1. orthorhombic intermetallic Lu3Pd2Ga9 in Immm, #71, crystal structure from r²SCAN, cell edges a, b, c in order of increasing length: PBEsol + Boltzmann transport with a constant relaxation time (remark: the same calculation in r2SCAN missed its lab check on Hall coefficients for a constant mean free path; a component's sign depends on the scattering that is assumed) ordinary weak-field Hall coefficient at 295 K (negative if electron-like) (field along a) 4.77 ×10⁻¹⁰ m³/C, ordinary weak-field Hall coefficient at 295 K (negative if electron-like) (field along b) 1.69 ×10⁻¹⁰ m³/C, ordinary weak-field Hall coefficient at 295 K (negative if electron-like) (field along c) 6.61 ×10⁻¹⁰ m³/C, ordinary weak-field Hall coefficient at 295 K (negative if electron-like) (averaged over directions) 4.36 ×10⁻¹⁰ m³/C